clean strained-Si (001) surface (2×1, +3.0% in-plane strain), neutral N atom on Si's site, surface cell area 2.51 nm²
functional: RPBE//r²SCAN+rVV10
remark: r2SCAN+rVV10 missed its lab check; a bare dimer is flat rather than buckled in some state; includes a rearrangement of the surface; on this stretched face a flat dimer may be lower
segregation energy from layer 9 to layer 3 (beneath a dimer row), negative if favorable: -2.16 eV
ΔE<sub>seg</sub> (L9 → L6), <0 favourable: -0.14 eV